r2SCAN-D4//ωB97X-D3(BJ) predicts that the gas-phase dissociation Hdmap → CH3CH(CH2)OH + NMe2 (parent molecule: 1-dimethylamino-2-propanol) (remark: not checked against measurements) has a bond dissociation energy at 0 K of 3.03 eV.

B2GP-PLYP-D3(BJ)//ωB97X-D3(BJ) gives the gas-phase dissociation ZrHCl2 → ZrCl2 + H (remark: not checked against measurements) a bond dissociation energy at 0 K of 3.02 eV.

r2SCAN-D4//ωB97X-D3(BJ) predicts that the unimolecular decomposition of Ta(O)H(g) to TaH(g) and O(g) (remark: not checked against measurements; includes a large, rough spin-orbit shift; a ground state's spin is unsure) has a bond dissociation energy at 0 K of 8.29 eV.

ωB97M-V//ωB97X-D3(BJ) predicts that the gas-phase dissociation RhCp(CO)2 → Rh(CO)2 + Cp (remark: not checked against measurements) has a bond dissociation energy at 0 K of 3.73 eV.

B2GP-PLYP-D3(BJ)//ωB97X-D3(BJ) gives the gas-phase dissociation MoPhF5 → MoPhF4 + F (remark: not checked against measurements) a bond dissociation energy at 0 K of 3.03 eV.

r2SCAN-D4//ωB97X-D3(BJ) gives the gas-phase dissociation Si(NsBu2) → Si + NsBu2 (remark: not checked against measurements) a bond dissociation energy at 0 K of 3.65 eV.

B2GP-PLYP-D3(BJ)//ωB97X-D3(BJ) gives the unimolecular decomposition of CBrI₃(g) to CBrI₂(g) and I(g) (remark: not checked against measurements) a bond dissociation energy at 0 K of 1.68 eV.

ωB97M-V//ωB97X-D3(BJ) predicts that the gas-phase dissociation W(C6H6) → W + C6H6 (remark: not checked against measurements; a ground state's spin is unsure) has a bond dissociation energy at 0 K of 1.95 eV.

ωB97M-V//ωB97X-D3(BJ) gives the unimolecular decomposition of SiH₂(g) to SiH(g) and H(g) (remark: not checked against measurements) a bond dissociation energy at 0 K of 3.28 eV.

B2GP-PLYP-D3(BJ)//ωB97X-D3(BJ) predicts that the gas-phase dissociation CH2=CMeCOOMe → CH3OC(O)CCH2 + CH3 (parent molecule: methyl methacrylate) (remark: not checked against measurements) has a bond dissociation energy at 0 K of 4.31 eV.

PBE0-D3(BJ)//ωB97X-D3(BJ) gives the unimolecular decomposition of TaCl₂Br₃(g) to TaClBr₃(g) and Cl(g) (remark: not checked against measurements) a bond dissociation energy at 0 K of 3.56 eV.

PBE0-D3(BJ)//ωB97X-D3(BJ) gives the gas-phase dissociation tBuOH → CH3C(CH2)(CH3)OH + H (parent molecule: tert-butanol) (remark: not checked against measurements) a bond dissociation energy at 0 K of 4.19 eV.